Computed values

Ti substituting for Si at the coincidence interface of Si-terminated CoSi2(111) with N-terminated WC-type TaN(0001), one solute atom per 0.86 nm², matched at 7:12 surface cells, rotated by 10.9°, TaN strained by -2.2% and -2.2%
functional: r²SCAN
remark: not checked against measurements; an idealized interface, with no sites tried inside the TaN; a lower structure may exist; the clean interface may be only metastable; the conductor would break within itself first; the fracture surfaces are metastable
free-surface segregation energy from a substitutional site in bulk CoSi2 (negative if bound) (solute on the TaN fracture surface): -2.88 eV